trigonal V2Te3I4 in P-3m1 / r²SCAN+D4 / V/N: 33.8 Å³ per atom
tetragonal Sn4Ti9O26 in P42/mnm / B3LYP, of the electrons alone, at long wavelengths / Δn: 0.162 / real part of the refractive index: 2.315
rhombohedral Cu3H2 in R-3c / isotropic Eliashberg theory in PBEsol / T_c (isotropic Migdal–Eliashberg): 15.8 K
rhombohedral MnNi2S3 in R3m / r2SCAN / total magnetic moment per atom: 0.00 μB per atom
orthorhombic SnS in Pnma / HSE06+D3 / calculated E_gap: 0.93 eV [experiment: band gap 1.08 eV (300 K, optical absorption)]
orthorhombic ReSr2C2 in Pnma / PBEsol / V/N: 20.3 Å³ per atom
tetragonal ZnHg3S4 in I-42m, (102) slab / r2SCAN / γ_surf: 0.31 J/m^2
orthorhombic RuTiYO6 in Pna21 / HSE06, on the structure from r²SCAN / clamped-ion dielectric permittivity ε(∞): 6.50
triclinic Ti5Mn6Ge7O30 in P-1 / derived from displacements and Berry phases for the dielectric response (r²SCAN+U) / lowest polar phonon frequency: 94 cm^-1
orthorhombic CoLaCaN2 in Pnma, (210) slab / r2SCAN / IP: 3.09 eV
tetragonal Mn8RbAs4Te2 in I4/mmm / r2SCAN / formation enthalpy: -0.51 eV/atom
K2Cd3Te4 in Pnma / r²SCAN+rVV10 / total magnetic moment per atom: 0.00 μB per atom
trigonal Ca6CBi2 in P-3m1 / r2SCAN / V/N: 29.1 Å³ per atom
NbO2 in P21/c / optB86b-vdW / calculated E_gap: 0.00 eV [experiment: NbO2 (I41/a): band gap 0.88 eV]
tetragonal CuTeCl5 in P4/n / r²SCAN+U+rVV10 / density ρ: 3.48 g/cm³ / energy above the convex hull of competing phases: 34 meV/atom
rhombohedral IrRhS3 in R-3, temperature: 600, bands: hse06, carriers: holes, doping: 19 / perturbation theory (r²SCAN) / high-frequency dielectric constant used as input to AMSET: 18.4
tetragonal Zn2GeSe4 in I-42m, wavelength: 1550 / at 1550 nm, r²SCAN carried to HSE06's gap by Miller's rule / largest effective nonlinear optical coefficient d_eff under phase matching at 1550 nm: 0.00 pm/V / nonlinear optical figure of merit d²/n³ for phase matching at 1550 nm: 0.00 pm²/V² / Kurtz–Perry effective NLO coefficient d_KP at a fundamental wavelength of 1550 nm: 29.62 pm/V / largest nonlinear optical coefficient d at 1550 nm with all waves polarised in the same direction: 40.46 pm/V
rhombohedral Nb4Ti2CaSrBa8O24 in R-3m / r2SCAN / total magnetic moment per atom: 0.00 μB per atom
tetragonal CuLiH2 in P-4m2 / HSE06 / calculated E_g^dir: 3.16 eV / density ρ: 3.52 g/cm³
tetragonal MoLi4O5 in I4 / r²SCAN+U / shear modulus G: 57 GPa / modulus of elasticity: 136 GPa
monoclinic ScBiS3 in P21/m / r²SCAN+rVV10 / compression modulus: 38 GPa
Zn3InGe4O12 in R3 / r2SCAN / density ρ: 6.24 g/cm³ / energy above the convex hull of competing phases: 101 meV/atom / atomization energy per atom: 4.46 eV/atom / density of states at the Fermi level: 0.06 per eV per atom
ZnBeTe2 in I-42d / r2SCAN / r2SCAN high-frequency relative permittivity: 7.38
monoclinic Sc2Pb2BaS6 in C2/c, temperature: 300 / Boltzmann equation in PET-MAD, on a structure that the potential relaxed and DFT didn't / off-diagonal fraction κ_OD/κ_L at 300 K (phonon Boltzmann transport, MLFF): 53.01 % / 4ph share of the total scattering rate of heat-carrying phonons at 300 K (phonon BTE with an ML potential): 18.9 % / thermal-conductivity-weighted median phonon mean free path at 300 K from the BTE with a machine-learning interatomic potential: 1.4 nm / BTE-calculated a-axis lattice thermal conductivity κ_L at T = 300 K using a machine learning potential (MLP): 0.80 W m-1 K-1 / κ_ph,b (300 K, MLIP + BTE): 0.41 W m-1 K-1 / phonon thermal conductivity along the c axis at 300 K from the BTE with an ML potential: 0.57 W m-1 K-1
orthorhombic Bi2SnMg4Ca in Amm2 / phonons at Γ and the response to a field (r²SCAN) / static dielectric constant used in AMSET: 22.2 / effective polar optical phonon energy ħω_po: 19 meV
rhombohedral SnZrO3 in R-3 / MS2 / density ρ: 4.65 g/cm³
cubic InPt in Pm-3m / G0W0 from r²SCAN / inelastic lifetime τ of 2 eV electrons in the G0W0 approximation: 17.0 fs / λ_IMFP of electrons at an energy of 2 eV (G0W0): 16.9 nm / λ_IMFP of electrons at an energy of 5 eV (G0W0): 4.6 nm / inelastic lifetime τ of 2 eV holes in the G0W0 approximation: 11.3 fs / hole λ_inel (2 eV, G₀W₀): 6.1 nm
CoNiP4 in P21212 / PBEsol / formation enthalpy: -0.57 eV/atom
cubic Zr2Sc2O in Fd-3m / r²SCAN+rVV10 / calculated E_gap: 0.00 eV
monoclinic V2Ti2O9 in C2/c / r²SCAN+U with the gap of HSE06, with independent particles / thin-film extinction coefficient (k) at λ = 248 nm: 1.73 / thin-film refractive index (n) at λ = 248 nm: 2.83
orthorhombic GeOS in I212121, (121) slab / r2SCAN (remark: perhaps lowered by a distortion) / γ_surf: 0.64 J/m^2
beta-USi2 / r2SCAN / total magnetic moment per atom: 0.00 μB per atom